Calculated properties

formula; system; method; remark; C_Q(¹⁷O) [MHz]; asymmetry ηQ of the quadrupole coupling tensor
amorphous InGaZnO4 generated with a cooling rate of 3 K/ps; "O atom (bonded to 1 In, 1 Ga and 2 Zn; 2.88 Å from the defect) at an O vacancy holding one H (charge +1; as H on metal; the missing O was bonded to 1 Ga and 2 Zn; nearest metals Ga at 1.5 Å, Zn at 2.0 Å, Zn at 2.6 Å, Ga at 2.9 Å and Ga at 2.9 Å)"; r²SCAN; "such values missed their lab check; a learned potential made the glass; includes a lasting rearrangement of the glass"; -1.53; 0.12